DFT results

At the r2SCAN meta-GGA level, an O atom (bonded to 2 Ga and 1 Zn; 3.99 Å from the defect) at interstitial H (charge +1; as a hydroxyl; nearest metals Ga at 2.3 Å, Ga at 2.5 Å, In at 3.2 Å, Ga at 3.4 Å and In at 3.5 Å) in amorphous InGaZnO4 (cooled at 270 K/ps) (remark: such values missed their lab check; a learned potential made the glass; includes a lasting rearrangement of the glass) shows a quadrupole coupling C_Q of ¹⁷O of 6.09 MHz and a field-gradient asymmetry η of 0.64.